Computed values

## non-symmetric 31° GB on (-1 1 -5)_1/(2 -1 4)_2 in TiSi2 (Strukturbericht C54), in the a<b<c setting
LAK + Landauer transport results
remark: the same calculation in r2SCAN missed its lab check on pure metals' clean boundaries
AR: 2.05 fΩ m²
mean probability of electron backscattering into the (-1 1 -5) grain for incidence from that grain: 53.4 %
mean probability of electron backscattering into the (2 -1 4) grain for incidence from that grain: 56.3 %
G/A (Landauer): 0.2670 ×10¹⁵ S/m²

## Al3N4Y [No. 8], cobalt incorporated on the yttrium sublattice, alloy with ordered site occupancies
HSE results
remark: this method missed its lab check on levels
full width at half maximum of the emission band at 300 K for hole capture at charge -1: 0.56 eV

## 4H-silicon carbide, nitrogen interstitial defect next to a nitrogen interstitial defect, 4H polytype, charge -1, spin 1/2, about C1 symmetry, nucleus: N with 1 C at 1.38 Å and 3 Si at 1.80 to 2.01 Å, part of the defect and with the most spin
PBEsol on HSE06 geometries results
remark: this charge is never the stable one
a_iso(¹⁴N): 8.13 MHz
¹⁴N anisotropic hyperfine constant b (A∥ = a + 2b): 17.3 MHz
e²Qq/h (¹⁴N): -3.28 MHz
integrated spin magnetization in the atom's Voronoi volume: 0.300 electrons

## 5-atom molybdenum nucleus on the surface of monolayer MoSe2, not reacted with the substrate
rev-vdW-DF2 results
remark: the same calculation in r2SCAN+rVV10 missed its lab check; the flat form isn't level
energy of the heaped or upright form less the flat-lying form: -1.53 eV